Computed values

When P63/mmc MoS2(0001) covered by P42/mnm TiO2(101) is calculated with r2SCAN+rVV10, the ideal work of separation is 0.375 J/m², the d_min (film–substrate) is 2.96 Å and the dipole-induced potential shift at the interface is 0.190 eV.